crystal, system, functional, remark, result
hydrogen-covered Si(001) with a (2×1) reconstruction, "reaction GeCl2(g) + H* → GeHCl2* (insertion in a surface bond) at a surface Si atom, 2.36 nm² cell", transition-state theory on HSE06-D3(BJ)//r2SCAN+rVV10 with a CCSD(T) cluster correction, not checked against measurements, base-10 logarithm of the forward reaction rate (s⁻¹ per vacant site) for the gaseous reactant at 1 Torr and 400 °C -3.9; base-10 logarithm of the forward reaction rate (s⁻¹ per vacant site) for the gaseous reactant at 1 Torr and 600 °C -2.6; base-10 logarithm of the forward reaction rate (s⁻¹ per vacant site) for the gaseous reactant at 1 Torr and 800 °C -1.8; base-10 logarithm of the forward reaction rate (s⁻¹ per vacant site) for the gaseous reactant at 1 Torr and 1000 °C -1.2; lg(k/s⁻¹) for passage over the barrier from the adsorbed state at 400 °C 3.5; lg(k/s⁻¹) for passage over the barrier from the adsorbed state at 600 °C 5.6
OH-covered amorphous SiO2 (4.1 nm⁻²), "etch step (*O)2SiF2 + HCl(g) → (*O)SiClF2 + *OH (HCl breaking the Si-O back bond), at a site where one Si atom starts bonded to F at 1.58, F at 1.58, O at 1.59, O at 1.61 Å, 1.45 nm² cell", transition-state theory on ωB97M-V//r2SCAN+rVV10 with a CCSD(T) cluster correction, "r2SCAN+rVV10 missed its lab check on barriers; one patch of a glass that a learned potential made; one site of one small amorphous model; the reference surface relaxed to a lower form; the surface is metastable, as it has a lower form", "log10 of the rate per vacant site in s⁻¹ for barrier crossing from the gas phase, 1 Torr and 25 °C -19.3; log10 of the rate per vacant site in s⁻¹ for barrier crossing from the gas phase, 1 Torr and 250 °C -10.1; log10 of the rate per vacant site in s⁻¹ for barrier crossing from the gas phase, 1 Torr and 600 °C -5.1; lg(k/s⁻¹) at 25 °C, reactant already adsorbed -14.4; lg(k/s⁻¹) at 250 °C, reactant already adsorbed -3.3; lg(k/s⁻¹) at 600 °C, reactant already adsorbed 2.6"